With DFT (PBEsol), we obtain for VPdPt₂ (P4/mmm) a magnetic moment per atom of 0.3 μB per atom.